DFT results

Al2Pd (Fm-3m), silver substitutional on palladium, sublattice concentration 1/8
functional: MACE-MPA-0 (machine-learned potential)
substitution energy: 1.71 eV